DFT results

With HSE12, we obtain for Ge3Si (Pmc2_1, no. 26) a calculated bandgap of 0.9 eV.
Calculations on a two-dimensional structure of CdSn2O2Br2 (C2/m, no. 12) (3-layer-thick film) with HSE yield a calculated bandgap of 2.9 eV.
With HSE, we obtain for the (11-20) surface of K2CuCoH6 (P-3m1) (8.3 Å film) a calculated bandgap of 2.2 eV.
With HSE, we obtain for the La3NPBi (010) surface (P2_1/m, no. 11) (film 6.5 angstroms in thickness) a calculated bandgap of 0.1 eV.
Calculations on the (11-20) surface of TaW2MoP4 (P-6m2) (8.1 Å film) with HSE yield a calculated bandgap of 0.0 eV.
With HSE, we obtain for AcLaTl2Te4 (P2/m, no. 10) a calculated bandgap of 1.6 eV.
Calculations on the Mg3IrCu2 (10-10) surface (P-3m1, no. 164) (film 7.6 angstroms in thickness) with HSE yield a calculated bandgap of 0.0 eV.
Calculations on antifluorite Li2Te (Fm-3m, no. 225) with GW (G₀W₀@PBE) yield a calculated bandgap of 3.6 eV.